Calculated properties

crystal, system, theory, remark, C_Q(¹⁷O) [MHz], electric-field-gradient (EFG) asymmetry η
a-InGaZnO4 (cooling rate 3 K/ps), "O atom (bonded to 2 In and 1 Zn; 3.36 Å from the defect) at an O vacancy (charge +2; the missing O was bonded to 1 In and 2 Ga; nearest metals Ga at 2.4 Å, Zn at 2.7 Å, Ga at 2.7 Å, In at 2.8 Å and Zn at 2.8 Å)", DFT-r2SCAN, such values missed their lab check; a learned potential made the glass, 4.96, 0.24